DFT results

Hg3BeSe2Te2 (space group Pmm2) was studied in PET-OMat-S (machine-learned potential) (remark: without LO-TO splitting), where its top zone-centre optical mode equals 430 cm-1.
HgCdS2 (space group Cm) was studied in PET-OMat-S+D3(BJ) (machine-learned potential), where its mean atomic volume equals 25.6 Å^3/atom.